DFT results

Y2AgCd (P4/mmm) by r²SCAN → cell volume per atom 24.9 Å3/atom
orthorhombic ordered VSe0.9375S0.0625 (Fmm2) by r²SCAN → cell volume per atom 18.3 Å3/atom